formula	system	theory	remark	result
α-cristobalite SiO2(101) with a single-silanol density of 4.9 nm⁻²	band of the O-H stretch of hydrogen-bonded OH bonded to Si (one mode per cell) at the reacting site after the step O-SiMe3* + InMe3 → O-InMe2* + SiMe4 (earlier: SiMe3(NMe2) binds at O-H and loses NMe2 as HNMe2), slab model with a cell area of 1.6 nm²	PBEsol	not checked against measurements; another conformer than in r2SCAN+rVV10; the product may have lower forms	integrated IR absorption intensity per cell, polarised along the surface normal 7.7 km/mol
CH3OH on Ru(10-15) with 0.6 p-cymene nm⁻² preadsorbed	1.69 nm² cell, cymene: p-cymene	r2SCAN+rVV10//rev-vdW-DF2	the same calculation in rev-vdW-DF2 missed its lab check on clean surfaces; the search may have missed a lower arrangement of the layer; the clean surface's cell may differ in width	adsorption energy difference from the bare surface (positive if weaker) 0.12 eV
C vacancy with added 4 H near the interface of nitrided SiO2 on the polar faces of 4H-SiC	3.8 Å inside 4H-SiC at interface 1 with nitrided SiO2 (Si face, (0001))	HISS	one site in one model; not checked against measurements	reaction energy of defect passivation against molecular H2, with the Fermi level half the band gap above the 4H-SiC valence band edge (positive if endothermic, negative if exothermic) -0.60 eV
baddeleyite-type hafnium(IV) oxide	titanium atom occupying a hafnium lattice site adjacent to a barium atom occupying a hafnium lattice site, charge -3, spin 1/2, about C1 symmetry, nucleus: Hf with 7 O at 2.06 to 2.21 Å, 3.2 Å from the atom with the most spin	r2SCAN on HSE06 geometries	-	spin density integrated over the atom's Voronoi cell 0.001 electrons
α-gallium mononitride	nitrogen vacancy defect adjacent to a boron atom occupying a gallium lattice site, M_tot = 0 μ_B at q = +3, M_tot = 1 μ_B at q = +2	r2SCAN	one charge is never the lowest (negative U); such barriers missed their lab check, and real ones can be far lower	Marcus barrier for electron capture in charge state +3 0.36 eV; classical hole capture barrier at charge +2 from the configuration coordinate diagram 0.12 eV; ΔEb for h⁺ capture (Marcus), initial charge state +2 0.12 eV
reaction (CH3)2NNH2* → N(CH3)2* + NH2* on Mo(110) precovered with 1.1 PhMe per nm²	periodic surface cell of 1.75 square nanometres	r2SCAN+rVV10//rev-vdW-DF2	the same calculation in rev-vdW-DF2 missed its lab check on clean surfaces' barriers	activation energy (Ea) relative to the adsorbed reactant state 0.41 eV
dissociation of adsorbed Hf(NH2)Br3 into adsorbed Hf(NH)Br3 and H on the Hf/N-terminated HfN(100) surface	-	rev-vdW-DF2	-	N-H bond length in the transition state (breaking bond) 1.48 angstrom; modulus of the imaginary harmonic frequency of the transition structure on a rigid slab 1370 cm-1; Bader charge on the adsorbate in the transition state (net) -1.17 e; ZPE correction to Ea,fwd -0.19 eV
amorphous InGaZnO4 of low density (5.24 g/cm³)	O atom (neighbours Ga at 1.86 Å (which has 4 O), Ga at 1.86 Å (4 O), Ga at 1.88 Å (4 O)), defect-free, quenched sample 7, 1 eV broadening, energy scale calibrated to ZnO's measured peak	LAK with a full core hole on r2SCAN geometries	such values missed their lab check; a learned potential made the glass	photon energy at which the O K-edge absorption cross section first reaches 0.25 Mb 533.09 eV; center of gravity of the O K-edge absorption from 528 to 548 eV 539.01 eV; O K-edge absorption peak energy (single peak) 535.8 eV
clean (10-10) surface of β-Si3N4	Hf atom (bonded to 4 N, and to N of the surface) of intact adsorbed Hf(NMe2)4, surface coverage 0.76 nm⁻²	r2SCAN on r2SCAN+rVV10 geometries	at best metastable, as a reacted form is lower; a bond of the surface opens; less sure, as electrons probably drifted into a level that the hole pulls down	Bader charge on Hf in the core-hole state, including the charge of the hole 2.28 e; change in adsorbate Bader electron population from the ground state to the core-hole state (overestimates electron transfer) 0.21
4H-carborundum	carbon vacancy defect adjacent to a phosphorus atom occupying a carbon lattice site, h and k C sites, moment 1 μB for q = +2 and 0 μB for q = +1, metastable structure for q = +2	r2SCAN	from an extrapolated curve; such barriers missed their lab check, and real ones can be far lower	ΔEb for electron capture, q = +2 (classical, from potential energy curves along the configuration coordinate) 1.65 eV
clean silver (111) surface	ordered monolayer of the phosphonic acid C4H11O3P (R-PO(OH)2 → RPO3* + H2, R = butyl), 4.63 × 10¹⁴ molecules/cm², 1 per cell	optB88-vdW on rev-vdW-DF2 geometries	this kind of calculation missed its lab check; such changes were mostly too negative; noisy by about 0.05 eV	work function difference (coated minus uncoated) 0.48 eV
α-quartz germanium(IV) oxide	yttrium atom occupying a germanium lattice site adjacent to an aluminum atom occupying a germanium lattice site, charge 0, atom: Al with 4 O at 1.70 to 1.87 Å, part of the defect	r2SCAN	-	Al Bader charge q (ground state) 2.49 e
transition state of the gas-phase abstraction Rh(acac)(cod) + CH3 → Rh(cyclo[CH2CH2CHCHCH2CHCHCH])(acac) + CH4	doublet path; acac: acetylacetonate, cod: 1,5-cyclooctadiene	ωB97X-D3(BJ)	-	bond-breaking C···H distance 1.27 angstrom; MBO(C–H) for the breaking bond 0.57; C-H distance (forming bond) 1.44 angstrom; Mayer bond order of the forming C-H bond 0.48
MFM capacitor at 0 V (ferroelectric: Pca21 Hf0.5Zr0.5O2 (001), both electrodes: Si-terminated CoSi2 (001))	8 cation planes thick, ordered alloy, fluorite-type CoSi2 strained to fit the film, abrupt single-domain model, polarization counted from cubic fluorite, with 1/2 O removed for each outermost cation at its top interface	LDA on r2SCAN+rVV10 geometries	not checked against measurements; the electrode is strained by up to 5.1%; such voltages were far off in lab checks, mostly with the wrong sign	built-in voltage Vbi (top minus bottom electron barrier, D = 0) 0.01 V
•Ge≡Ge3 defect near the GeO2/Ge(001) interface	1.5 Å into the Ge from interface 2, total charge 0, reaction: Ge-H + H2O → Ge-OH + H2	r2SCAN	one path at one site in one model; not checked against measurements	initial-state energy relative to the isolated neutral passivated site and gas-phase H2O -0.20 eV; energy of the activated complex (ref. charge-neutral passivated site alone and free H2O) 1.66 eV
hydrogen adatom on Si-terminated Mo3Si(110) bearing 14.8 preadsorbed Si atoms per square nanometre	periodic surface cell of 1.35 square nanometres	RPBE//rev-vdW-DF2	the same calculation in rev-vdW-DF2 missed its lab check on clean surfaces; the surface itself rearranges; the layer has a lower arrangement that the search missed	ΔEf (vs. H2(g)) -0.17 eV; adsorption energy difference from the bare surface (positive if weaker) -0.23 eV
wurtzite aluminium nitride	lithium atom occupying an aluminum lattice site adjacent to a hafnium atom occupying an aluminum lattice site, charge 0, spin 1/2, about C1 symmetry, nucleus: Hf with 5 N at 1.97 to 2.81 Å, part of the defect, 4.45 Å from the atom with the most spin	HSE06	the isotropic part lacks core polarization	¹⁷⁷Hf A-tensor eigenvalue of smallest magnitude 0.33 MHz; intermediate-magnitude principal value of the ¹⁷⁷Hf hyperfine tensor -0.70 MHz; ¹⁷⁷Hf A-tensor eigenvalue of largest magnitude -0.87 MHz
the reaction Cu(hfac)(vtms)* + O* → Cu(vtms)* + CF3C(O)2CHC(CF3)O* on Cu(111)	hfac: hexafluoroacetylacetonate, vtms: vinyltrimethylsilane, SiC5H12	RPBE//rev-vdW-DF2	only an estimate, as no saddle converged	ΔE‡ from the separately adsorbed reactants 1.20 eV
sublimation 1/2 In2(C8H15N2)2(Et)4(s) → InC12H25N2(g) (C8H15N2 has SMILES CCC(C)N=C1CCC[N-]1)	hypothetical molecular crystal built by substitution into the Al analogue's structure, P21/c, 2 f.u. per primitive cell	rev-vdW-DF2	this method missed its lab check on differences between like compounds; the real compound may be bridged, and far less volatile; this functional's sublimation energies depend on the pseudopotentials	static sublimation energy without vibrational contributions 119.3 kJ/mol; ΔH_subl at 298 K (est., static energy less 2RT) 114.4 kJ/mol
amorphous Ga-Zn mixed oxide with a molar Ga-to-Zn ratio of 1:2	O atom (bonded to 2 Ga and 1 Zn; to 2 Ga and 2 Zn without the defect; 3.88 Å from the defect) at an O vacancy (charge 0; the missing O was bonded to 4 Zn; nearest metals Zn at 1.5 Å, Zn at 1.6 Å, Zn at 1.9 Å, Zn at 2.2 Å and Zn at 3.1 Å)	r2SCAN	not checked against measurements; a learned potential made the glass; with the core hole its sign may differ	initial-state ΔBE(O 1s) vs. the O mean in the defect-free film 0.04 eV; change in the atom's initial-state O 1s binding energy on introducing the defect -0.05 eV
one extra Y atom in phosphosilicate glass whose P:Si atomic ratio is 1:8	mean of per-cell minimum-energy sites	DD-PBE0 on r2SCAN geometries	not checked against measurements; the glass is a bond-switching model	trap level Et − Ev (+3/+1) 4.29 eV; trap level Et − Ev (+1/0) 7.26 eV
amorphous In-Ga-Zn oxide (In:Ga:Zn = 2:1:1)	O atom (bonded to 3 In and 1 Ga; 2.64 Å from the defect) at an O vacancy (charge 0; the missing O was bonded to 1 In, 2 Ga and 1 Zn; nearest metals Ga at 1.6 Å, Ga at 1.6 Å, In at 2.2 Å, Zn at 2.4 Å and In at 3.7 Å)	HSE06 on r2SCAN geometries	such values missed their lab check; a learned potential made the glass	C_Q(¹⁷O) -2.11 MHz
non-crystalline In–Ga–Zn oxide with [In]:[Ga]:[Zn] = 2:1:3	O atom (bonded to 1 In and 2 Zn; 3.90 Å from the defect) at interstitial H (charge +1; as a hydroxyl; nearest metals In at 2.5 Å, In at 2.6 Å, Ga at 2.6 Å, Zn at 2.7 Å and In at 2.7 Å)	LAK on r2SCAN geometries	such values missed their lab check; a learned potential made the glass	C_Q(¹⁷O) -3.17 MHz
β-gallium sesquioxide	gallium vacancy defect adjacent to a sulfur atom occupying an oxygen lattice site, with the Ga site 4-coordinated by O (⟨d⟩ = 1.84 Å) and the O site 3-coordinated by Ga (⟨d⟩ = 1.87 Å), net spin moment 0 μ_B at q = +3, 1 μ_B at q = +2	DD-r2SCAN + one-dimensional multiphonon theory with HSE06 coupling	it has rearranged away from the named sites; the same atoms are lower as another defect; one charge is never the lowest (negative U); one vibration describes it poorly; from an extrapolated curve; near or past the s-wave limit, so it only shows fast capture; such values missed their lab check badly, and real capture can be far faster	direct nonradiative multiphonon electron capture cross section at T = 300 K, initial charge state +3 4.3e-12 cm²
amorphous In-Ga mixed oxide with a molar In-to-Ga ratio of 1:5	O atom (of a hydroxyl; neighbours Ga at 1.91 Å (which has 5 O), Ga at 1.96 Å (5 O); H at 0.986 Å; 0.99 Å from the defect) at interstitial H (charge -1; as a hydroxyl; nearest metals Ga at 2.4 Å, Ga at 2.5 Å, Ga at 2.5 Å, Ga at 2.7 Å and Ga at 2.8 Å)	HSE06 on r2SCAN geometries	such values missed their lab check; a learned potential made the glass; metals trap two of the electrons, and in HSE06 such forms are almost never as stable as charge +1	C_Q(¹⁷O) 6.82 MHz; asymmetry parameter η of the electric field gradient tensor 0.52
clean iridium (111) surface	ordered monolayer of the phosphonic acid C18H39O3P (R-PO(OH)2 → RPO3* + H2, R = octadecyl), 3.93 × 10¹⁴ molecules/cm², 1 per cell	optB88-vdW on rev-vdW-DF2 geometries	this kind of calculation missed its lab check; such changes were mostly too negative; noisy by about 0.05 eV	work function difference (coated minus uncoated) -1.66 eV
non-polar o-HfO2 (Pbcn) containing Sr on 3.12% of the cation sites, charge-balancing vacancies on 1.56% of the O sites and excess uncompensated vacancies on 1.56% of the O sites	zero pressure, one Hf31SrO62 SQS	r2SCAN	not checked against measurements	short lattice constant of the pseudocubic cell 4.921 angstrom; bpc (apc ≤ bpc ≤ cpc) 5.227 angstrom; largest pseudocubic lattice parameter 5.727 angstrom
non-crystalline In–Ga–Zn oxide with [In]:[Ga]:[Zn] = 3:1:1	Zn atom (bonded to 4 O; 2.35 Å from the defect) at an O vacancy (charge 0; the missing O was bonded to 2 In and 2 Zn; nearest metals In at 1.6 Å, In at 1.8 Å, Zn at 2.3 Å, Zn at 2.5 Å and Zn at 3.2 Å)	LAK on r2SCAN geometries	such values missed their lab check; a learned potential made the glass; includes a lasting rearrangement of the glass; the sign means little, as η is near 1	electric quadrupole interaction constant C_Q(⁶⁷Zn) 23.7 MHz
Co on the Ti sublattice at the (131) twin in C54 TiSi2	2.74 solute atoms nm⁻², cell setting with a shortest and c longest	PBEsol + Landauer transport	the same calculation in r2SCAN missed its lab check on pure metals' clean boundaries; may not be converged	impurity-induced excess boundary resistance (resistance × area) 0.21 fΩ m²; AR 2.13 fΩ m²; mean electron reflection probability 57.0 %; area-normalised Landauer conductance, G/A 0.2673 ×10¹⁵ S/m²
o-HfO2 (Pca2_1) anion-doped with S on 1.56% of the anion sublattice	0 GPa, relaxed Hf32O63S supercell, single domain, 1-axis on the long axis, 3-axis on the polarization vector as defined from cubic fluorite	r2SCAN+rVV10	not checked against measurements	piezo coefficient d33 -2.5 pm/V; piezo coefficient d31 -2.3 pm/V; piezo coefficient d32 -1.9 pm/V; piezo coefficient d15 -2.4 pm/V; piezo coefficient d24 6.9 pm/V; d33,f with in-plane substrate clamping, along c -3.83 pm/V
Y–O bond cleavage in YCl2(H2O)-OY(OH)2(H2O) (a cluster model of Y2O3) by HF in aqueous solution	3 additional explicit waters, etchant concentration 1 mol/L, via initial coordination of the entering group to the metal	ωB97M-V/C-PCM//B3LYP-D4	this method missed its lab check; includes the metal's uptake of water; the metal may hold too few waters; forms with a further bridge, which can be much lower, were left out	ΔG of the intermediate vs. separated reactants (bond intact, new ligand other than H2O on the metal, 25 °C) -226.0 kJ/mol; relative free energy of TS2 at 25 °C (Y-O cleavage, separated reactants taken as zero) -165.1 kJ/mol; Gibbs free energy of the product complex relative to the separated reactants at 25 °C -178.7 kJ/mol
TaH3F2 + SiH4 → TaH4F + SiH3F (gas-phase ligand exchange)	-	transition-state theory with Eckart tunneling on ωB97M-V//ωB97X-D3(BJ)	not checked against measurements	log10 of the high-pressure-limit rate constant (cm³ molecule⁻¹ s⁻¹) at 100 °C -27.6; log10 of the high-pressure-limit rate constant (cm³ molecule⁻¹ s⁻¹) at 200 °C -24.6; log10 of the high-pressure-limit rate constant (cm³ molecule⁻¹ s⁻¹) at 300 °C -22.7; log10 of the high-pressure-limit rate constant (cm³ molecule⁻¹ s⁻¹) at 400 °C -21.3